r2SCAN+rVV10 with HSE06 band edges run on ScVO4 (110) (I41/amd)/Ca4Bi2O (001) (I4/mmm) heterojunction finished: valence band discontinuity ΔE_v (positive if higher in the film) = -4.38 eV, conduction band discontinuity ΔE_c (positive if higher in the film) = -1.16 eV
r2SCAN+rVV10 run on W(110) on La2SiO5(−101) (X1 oxyorthosilicate structure) (remark: this method failed a lab check: a work of adhesion's change between two substrates) finished: work of separation W_sep = 1.31 J m⁻², interfacial work of adhesion (bounded above by 2γ of the metal) = 1.31 J m⁻², contact angle θ = 132 degrees
r2SCAN+rVV10 with HSE06 band edges run on SrZrO3 (001) (Pnma)/ZnSe (110) (F-43m) heterojunction finished: valence band discontinuity ΔE_v (positive if higher in the film) = -2.38 eV, conduction band discontinuity ΔE_c (positive if higher in the film) = 0.58 eV
r2SCAN+rVV10 run on Ni (100) (Fm-3m) grown on TiO2 (112) (I41/amd) finished: shortest interatomic distance across the interface = 1.90 Å, potential step due to the interface dipole = -0.34 eV
r2SCAN run on Ta2Ni on top of GaN (0001) finished: interfacial energy σ = 0.78 J m⁻²
r2SCAN run on La3In on top of InP (110) finished: interfacial energy σ = -2.29 J m⁻²
r2SCAN run on Al2O3/Rh interface (remark: a learned potential made the glass; this method failed a lab check: effective work function on HfO₂) finished: WF_eff = 4.894 eV
r2SCAN with HSE06 band edges run on ScCu2Ga on top of In2AsP (001) (remark: this method failed its lab check) finished: Schottky barrier height for electrons = -0.25 eV, Schottky barrier height for holes = 1.00 eV